First-principles data

crystal, space group, theory, remark, relative energy vs. the P2/m polymorph [meV/atom]
ordered In0.75Ga0.25N, P3m1, r2SCAN+D4, doubtful: it includes the strain energy of another functional's geometry, -232.9
RuRh, Pm-3m, DFT-LDA, doubtful: it includes the strain energy of another functional's geometry, 578.3
RuRhAl2, Fm-3m, WC, doubtful: it includes the strain energy of another functional's geometry, -4.61
cobalt monoaluminide, R-3m, PET-OMat-S (machine-learned potential), -, 169.0
L12 Ni3Fe, -, r2SCAN meta-GGA, doubtful: it includes the strain energy of another functional's geometry, -72.66
TiNbN2, P4/mmm, PET-OMat-S (machine-learned potential), -, 28.79
CoCu, R-3m, vdW-DF-C09, doubtful: it includes the strain energy of another functional's geometry, 3.02